Simulation summary

Ag₂ClF (space group P4/mmm, No. 123) by DFT-PBE -> K_0 47 GPa
InGaAsBi (space group Pmm2, No. 25) by PET-MAD-S 1.6 (machine-learned potential) -> K_0 47 GPa
lanthanum hexaboride (space group Pm-3m, No. 221) by PET-MAD-S 1.6 (machine-learned potential) -> K_0 126 GPa; vs experiment: bulk modulus = 163.2 GPa (single crystal, 300 K, derived from measured elastic constants, sound velocity)
Cu₂MgSiSe₄ (space group P-3m1, No. 164) by MACE-MPA-0 (machine-learned potential) -> K_0 45 GPa
Hf₈C₅ (hafnium carbide) (space group R-3m, No. 166) by SevenNet-0 (machine-learned potential) -> K_0 182 GPa
ScNiP (scandium nickel phosphide) (space group F-43m, No. 216) by DFT (LDA) -> K_0 159 GPa
Ba-Al compound BaAl₂ (space group P4/nmm, No. 129) by DFT-PBE -> K_0 25 GPa
Na-Eu-Cd compound NaEuCd₂ (space group P4/mmm, No. 123) by SevenNet-l3i5 (machine-learned potential) -> K_0 15 GPa
Ta-Al compound TaAl₅ (space group P-3m1, No. 164) by PET-MAD-S 1.6 (machine-learned potential) -> K_0 114 GPa
MnNiAs₂ (manganese nickel arsenide) (space group P-3m1, No. 164) by MACE-MPA-0 (machine-learned potential) (remark: not the ground state; doubtful: it relaxed to a cell whose proportions differ from the given one's by over 8%) -> K_0 98 GPa
Ti₃Mo₃C₅ (titanium molybdenum carbide) (space group Cm, No. 8) by PET-OMAD-S (machine-learned potential) -> K_0 222 GPa
ordered SnS₀.₆Se₁.₄ (space group Cm, No. 8) by PET-OMat-S+D3(BJ) (machine-learned potential) -> K_0 35 GPa
W-Mg compound W₂Mg₃ (space group Fmmm, No. 69) by PET-OMAD-S (machine-learned potential) -> K_0 111 GPa
Fe5Rh4Ir (space group P4/m) by MACE-MPA-0 (machine-learned potential) -> K_0 201 GPa
cubic STO by DFT-r2SCAN -> K_0 188 GPa; vs experiment: bulk modulus = 179 GPa
Rb₂YTe₂F (space group Cmmm, No. 65) by PET-MAD-S 1.6 (machine-learned potential) -> K_0 36 GPa
CsKMgTe₂ (cesium potassium magnesium telluride) (space group P-4m2, No. 115) by DFT-PBEsol -> K_0 20 GPa
Co (space group Fm-3m) by DFT (LDA) (remark: doubtful) -> K_0 271 GPa; vs experiment: bulk modulus = 187 GPa (fcc)
ordered InP₀.₅Sb₀.₅ (space group P3m1, No. 156) by DFT-PBEsol -> K_0 51 GPa
Cu₂SnGeO₄ (space group P-3m1, No. 164) by MACE-MPA-0 (machine-learned potential) -> K_0 106 GPa
MnCo (space group Pm-3m) by DFT (LDA) -> K_0 247 GPa
Ga₃Al₂P₂Sb₃ (space group Imm2, No. 44) by PBE+D3 -> K_0 59 GPa
ordered Ge₀.₂Si₀.₈C (space group P3m1, No. 156) by MACE-MPA-0 (machine-learned potential) -> K_0 206 GPa
HfCoNiSi₂ (hafnium cobalt nickel silicide) (space group Cmme, No. 67) by PET-OMat-S (machine-learned potential) -> K_0 179 GPa